DFT results

compound & symmetry & system & theory & remark & result \\
\hline
Ti2Sn2SSe7 & Cm & - & r2SCAN+D3(BJ) & - & average layer spacing d$_{avg}$ 5.989 Å \\
ScInGaN$_3$ & No. 12 & Sn on the Ga site (Sn$_\text{Ga}$) (site 1 of 2), 1-in-4 replacement & r2SCAN+D3(BJ)-ATM & - & computed largest energy gap near the Fermi level 1.849 eV; computed occupied-unoccupied gap 0.000 eV \\
HfS2Cl2 & - & I substituting for Cl in a sheet, 1 in 12 & LDA & doubtful & ionisation energy 6.08 eV \\
(10$\bar{1}$0) La$_3$As$_2$S surface & No. 164 & slab thickness = 11.1 Å & r²SCAN & - & work function 3.36 eV \\
(100) MgAg$_2$Cu surface & No. 119 & slab thickness = 9.8 Å & HSE06 & - & mean density of states in a window of roughly ±0.2 eV centred on E$_F$ 0.306 states/eV per atom \\
Ti$_2$Ta$_2$N$_3$ & No. 69 & - & PET-OMat-S (machine-learned potential) & - & average volume per atom 11.4 Å3/atom \\
CsPbInCl$_6$ & No. 149 & Al on the Pb site (Al$_\text{Pb}$), 1-in-6 replacement & HSE06 & doubtful: it includes the strain energy of another functional's geometry & energy of substitution 0.40 eV \\
BaTaO$_3$ & No. 221 & - & r²SCAN & - & ν$_H$ 0.282; longitudinal wave speed c$_L$ in a polycrystal 6.087 km s⁻¹; aggregate shear-wave velocity V$_S$ 3.352 km s⁻¹; Debye temperature (elastic) 464.9 K \\
BaSr$_3$RhAu & No. 25 & - & PBEsol & doubtful: the cell and its end members may not have kept one structure & mixing energy relative to Sr$_4$RhAu and Ba$_4$RhAu in the P4/mmm structure 3.339 meV/atom \\
Hf$_5$Sb$_3$ & No. 69 & neutral Hf vacancy (V$_\text{Hf}$) (4-fold site), 32-atom supercell & PBEsol & - & mean density of states in a window of roughly ±0.4 eV centred on E$_F$ 0.553 states/eV per atom \\
HfTi4C5 & I4/mmm & neutral C vacancy (next to 4 Hf and 2 Ti), 50-atom cell & PBEsol & - & mean density of states in a window of roughly ±0.4 eV centred on E$_F$ 0.174 states/eV per atom \\
Ag$_8$CuIn$_3$ & No. 156 & - & HSE06 & - & mean density of states in a window of roughly ±0.4 eV centred on E$_F$ 0.243 states/eV per atom \\
Hf$_2$Zr$_2$WC$_5$ & No. 160 & - & LDA & - & mean density of states in a window of roughly ±0.4 eV centred on E$_F$ 0.233 states/eV per atom \\
Ti2PtAl3 & P63/mmc & (10-10) surface, 8.9 Å film & PBEsol & - & magnetization M 0.14 μB/atom \\
NbMo$_3$S$_4$Se$_4$ & No. 8 & sheet, 1-layer-thick film & LDA & doubtful: it includes the strain energy of another functional's geometry & formation energy per atom -0.89 eV/atom \\
CrPd$_6$Zn & No. 47 & Au on the Pd site (Au$_\text{Pd}$) (next to 2 Cr, 8 Pd and 2 Zn), 1-in-24 replacement & optB88-vdW & doubtful: it includes the strain energy of another functional's geometry & energy of substitution 0.14 eV \\